First-principles data

1. rhombohedral ordered WS₁.₅Se₀.₅ (R3m), R3m order with 20% unlike pairs: r2SCAN+D3(BJ)-ATM heat of formation -0.9 eV/atom
2. GeTe2 (P41212): PBEsol+D3(BJ) (remark: doubtful: it includes the strain energy of another functional's geometry) heat of formation 0.2 eV/atom
3. tetragonal barium hafnium tin oxide Ba₄Hf₃SnO₁₂ (P4/mmm): TM (remark: doubtful: it includes the strain energy of another functional's geometry) heat of formation -3.3 eV/atom
4. SnZnS2 (P3m1): PBEsol+D3(BJ) heat of formation -0.6 eV/atom
5. BiAt3 (R-3): rev-vdW-DF2 heat of formation -0.5 eV/atom
6. hexagonal AlSH (P6̄m2): RPA@r2SCAN (remark: doubtful: it includes the strain energy of another functional's geometry) heat of formation -0.3 eV/atom
7. tetragonal intermetallic Hf₃Mn₂Ag (P4/mmm): DFT-PBEsol heat of formation -0.2 eV/atom
8. orthorhombic scandium indium gallium sulfide ScInGa₂S₆ (Imm2): DFT (r2SCAN) heat of formation -1.0 eV/atom